Simulation summary

With r²SCAN+rVV10, we obtain for SrAuVTe3 [P2_1/m, no. 11] a calculated band gap of 0.00 eV.